Within r²SCAN, Ba16O48ReTi12Zr3 [No. 160] is found to have a ρ of 6.21 g cm⁻³, an energy above the convex hull of competing phases of 3 meV per atom and a cohesive energy per atom of 6.50 eV atom⁻¹.

Within the study of a defect in DD-RSH-CAM (with r²SCAN's lattice and size correction), a vacancy on the cadmium sublattice in As4CdGa4Se [No. 160] is found to have a DD-RSH-CAM depth of the defect's deepest level from the nearer band edge of 0.64 eV.